[RPBE ΔSCF on r2SCAN+rVV10 geometries] adsorbate-free Cu (100) facet, surface Cu atom (bonded to 8 Cu, and to 2 C of the adsorbate; 0.2 Å above the adsorbate-free surface's top heavy atom) beside intact adsorbed hexafluoroacetylacetone (enol), adsorbate coverage of 0.99 per nm² (remark: its lab check passed, but had no case like this): core-level Cu 2p3/2 binding energy (from the Fermi level, calibrated to one measured line) = 932.70 eV, core-level Cu 2p3/2 binding-energy shift (relative to the substrate's own line) = -0.11 eV